According to r2SCAN+rVV10, orthorhombic InAg2As (space group No. 25) has a formation energy of -0.05 eV per atom.

At the DFT-r2SCAN level, tetragonal GaRuMn (space group No. 119) shows a formation energy of 0.02 eV per atom.

At the r2SCAN+rVV10 level, cubic SnCuMg2 (space group No. 216) shows a formation energy of 0.09 eV per atom.

At the DFT-r2SCAN level, tetragonal Mn2MgSr2P2O2 (space group No. 119) shows a formation energy of -1.69 eV per atom.

According to r2SCAN+rVV10, hexagonal CrAs (space group No. 194) has a formation energy of -0.41 eV per atom.

According to r2SCAN+rVV10, rhombohedral OsTlO3 (space group No. 148) has a formation energy of -1.04 eV per atom.

At the DFT-r2SCAN level, hexagonal Fe9B (space group No. 194) shows a formation energy of 0.02 eV per atom.

According to DFT-r2SCAN, tetragonal FeMg2LiTe4 (space group No. 121) has a formation energy of -0.72 eV per atom.

At the r2SCAN+rVV10 level, rhombohedral Sc2Te2Se (space group No. 166) shows a formation energy of -1.55 eV per atom.

At the r2SCAN+U level, cubic CoMg6O8 (space group No. 225) shows a formation energy of -2.65 eV per atom.

According to DFT-r2SCAN, LaTaCuSi (space group I41/amd) has a formation energy of -0.48 eV per atom.

At the DFT-r2SCAN level, tetragonal PdHf2 (space group No. 139) (no spin) shows a formation energy of -0.51 eV per atom.